According to TM, K2SeO4 [#139] has a computed smallest direct gap of 1.197 eV. According to PBEsol, PbGeSnSSe2 [#38] (remark: doubtful: the cell and its end members may not have kept one structure) has a formation energy referenced to the I4mm phases of Pb2SnSSe2 and Ge2SnSSe2 of 21.54 meV atom⁻¹.